First-principles data

Ni4In [Immm] (spins ferromagnetic) was studied in r²SCAN, where its magnetization M equals 0.36 μB/atom.
NiCo5Cr2 [I4/mmm] was studied in AM05, where its magnetization M equals 0.42 μB/atom.